Simulation summary

- Tl2Hg3Ge2Se8 (C2): r2SCAN+rVV10 net magnetic moment 0.00 μB per atom